Calculated properties

hexagonal WC (P-6m2), -3% biaxial strain in the (0001) plane | PBEsol | wavenumber of the lowest-lying optical phonon at the Brillouin zone centre (negative if imaginary) 615.1 cm^-1
YScAlN3 (P3m1) | optB88-vdW | wavenumber of the lowest-lying optical phonon at the Brillouin zone centre (negative if imaginary) 139.6 cm^-1
tetragonal Sr₂MgWO₆, -2% equibiaxial strain in (001) | r2SCAN | wavenumber of the lowest-lying optical phonon at the Brillouin zone centre (negative if imaginary) 91.44 cm^-1 | orientationally averaged electronic relative permittivity ε_r,∞ 4.072 | static refractive index n(0) averaged over directions 2.018 | n_e − n_o 0.017
HfTiN2 (R3m) | PET-OMAD-S (machine-learned potential) | wavenumber of the lowest-lying optical phonon at the Brillouin zone centre (negative if imaginary) 133.1 cm^-1
ordered Ge₀.₂₅Si₀.₇₅O₂ (Immm, orthorhombic), +2.25% shear deformation between [010] and [100] | PET-OMat-S (machine-learned potential) | wavenumber of the lowest-lying optical phonon at the Brillouin zone centre (negative if imaginary) 182.9 cm^-1
PSbO4 (Cmmm) | PBEsol | wavenumber of the lowest-lying optical phonon at the Brillouin zone centre (negative if imaginary) 83.74 cm^-1
RuCo2Si6 (P-3m1) | LDA | wavenumber of the lowest-lying optical phonon at the Brillouin zone centre (negative if imaginary) 104.0 cm^-1
BN (P-6m2, hexagonal), +1.5% equibiaxial strain in (0001) | rev-vdW-DF2 | wavenumber of the lowest-lying optical phonon at the Brillouin zone centre (negative if imaginary) 54.22 cm^-1
wurtzite ZnS (P63mc) | PET-MAD-S 1.6 (machine-learned potential) | wavenumber of the lowest-lying optical phonon at the Brillouin zone centre (negative if imaginary) 69.07 cm^-1
ordered PbZr₀.₅Ti₀.₅O₃ (Pmm2, orthorhombic), +0.5% equibiaxial strain in (001) | MACE-MPA-0 (machine-learned potential) | wavenumber of the lowest-lying optical phonon at the Brillouin zone centre (negative if imaginary) 36.96 cm^-1
ordered CoSe₀.₅S₀.₅ (P-6m2, hexagonal) | PET-OMat-S (machine-learned potential) | wavenumber of the lowest-lying optical phonon at the Brillouin zone centre (negative if imaginary) 82.47 cm^-1
InBSb₂ (P3m1, trigonal) | revPBE | wavenumber of the lowest-lying optical phonon at the Brillouin zone centre (negative if imaginary) 36.68 cm^-1
TiTaCu₂ (Fm-3m, cubic) | EAM (force field) | wavenumber of the lowest-lying optical phonon at the Brillouin zone centre (negative if imaginary) 171.3 cm^-1
Be₃PbS₂Se₂ (R3m, rhombohedral) | PET-OMat-S (machine-learned potential) | wavenumber of the lowest-lying optical phonon at the Brillouin zone centre (negative if imaginary) 23.24 cm^-1
WRe (Cmmm, orthorhombic), -1% equibiaxial strain in (100) | SevenNet-l3i5 (machine-learned potential) | wavenumber of the lowest-lying optical phonon at the Brillouin zone centre (negative if imaginary) 59.79 cm^-1
ordered SrZr₀.₅Ti₀.₅O₃ (P4/mmm, tetragonal) | PBEsol | wavenumber of the lowest-lying optical phonon at the Brillouin zone centre (negative if imaginary) -251.7 cm^-1
GaS, sheet, under an in-plane biaxial strain of +2.4% | PBE | wavenumber of the lowest-lying optical phonon at the Brillouin zone centre (negative if imaginary) 67.65 cm^-1
ordered In₀.₅Ga₀.₂₅Al₀.₂₅Sb (P3m1, trigonal), -2.4% equibiaxial strain in (0001) | PET-MAD-S 1.6 (machine-learned potential) | wavenumber of the lowest-lying optical phonon at the Brillouin zone centre (negative if imaginary) 27.94 cm^-1
ordered AuGaSe₀.₅Te₁.₅ (Fmm2, orthorhombic) | PET-OMat-S (machine-learned potential) | wavenumber of the lowest-lying optical phonon at the Brillouin zone centre (negative if imaginary) -42.28 cm^-1
wurtzite MgO (P63mc), +1% biaxial strain in the (10-10) plane | PBE | wavenumber of the lowest-lying optical phonon at the Brillouin zone centre (negative if imaginary) 181.5 cm^-1 | orientationally averaged electronic relative permittivity ε_r,∞ 2.990; vs experiment: unstrained MgO (Fm-3m): electronic permittivity 2.95 (square of refractive index)
BaSc₂TiO₆ (R32, rhombohedral) | PBE+U+D3(BJ)-ATM | wavenumber of the lowest-lying optical phonon at the Brillouin zone centre (negative if imaginary) -272.4 cm^-1
CdHgBe2S4 (P3m1) | MACE-MPA-0 (machine-learned potential) | wavenumber of the lowest-lying optical phonon at the Brillouin zone centre (negative if imaginary) 34.18 cm^-1
WMoS4 (P-6m2) | PBE+D3(BJ) | wavenumber of the lowest-lying optical phonon at the Brillouin zone centre (negative if imaginary) 32.72 cm^-1 | orientationally averaged electronic relative permittivity ε_r,∞ 12.19
tetragonal YOCl (P4/nmm), +2.25% shear strain between [001] and [100] | PBE | wavenumber of the lowest-lying optical phonon at the Brillouin zone centre (negative if imaginary) 82.88 cm^-1 | orientationally averaged electronic relative permittivity ε_r,∞ 4.257 | static refractive index n(0) averaged over directions 2.063
NiAs-type NbS, +2% equibiaxial strain in (0001) | CHGNet 0.3.0 (machine-learned potential) | wavenumber of the lowest-lying optical phonon at the Brillouin zone centre (negative if imaginary) -123.0 cm^-1
SrFeCO₂ (P4/mmm, tetragonal) | SevenNet-l3i5 (machine-learned potential) | wavenumber of the lowest-lying optical phonon at the Brillouin zone centre (negative if imaginary) -290.4 cm^-1
ZrGeO₄ (P2₁/c, monoclinic) | PBE | wavenumber of the lowest-lying optical phonon at the Brillouin zone centre (negative if imaginary) 29.90 cm^-1 | orientationally averaged electronic relative permittivity ε_r,∞ 5.050 | static refractive index n(0) averaged over directions 2.247
Al3P2As (Pmm2), +3.6% shear strain between [001] and [100] | PBE | wavenumber of the lowest-lying optical phonon at the Brillouin zone centre (negative if imaginary) 75.51 cm^-1
BaCaH4 (Pmn21) | PET-OMat-S (machine-learned potential) | wavenumber of the lowest-lying optical phonon at the Brillouin zone centre (negative if imaginary) 60.62 cm^-1
SiGe (Pmm2), +3% biaxial strain in the (001) plane | r2SCAN | wavenumber of the lowest-lying optical phonon at the Brillouin zone centre (negative if imaginary) 80.27 cm^-1
InAlSe3 (C2/m) | MACE-MPA-0 (machine-learned potential) | wavenumber of the lowest-lying optical phonon at the Brillouin zone centre (negative if imaginary) -41.87 cm^-1
layered hexagonal AlN, +1.5% equibiaxial strain in (10-10) | PBEsol | wavenumber of the lowest-lying optical phonon at the Brillouin zone centre (negative if imaginary) 175.2 cm^-1 | orientationally averaged electronic relative permittivity ε_r,∞ 4.714 | static refractive index n(0) averaged over directions 2.171; vs experiment: unstrained AlN (P63mc): electronic permittivity 4.6, refractive index 2.15 (infrared)